Computed values

According to r2SCAN+D3(BJ), Pd2CuAgBr12 (C2/m) has a formation energy per atom of -0.5 eV per atom.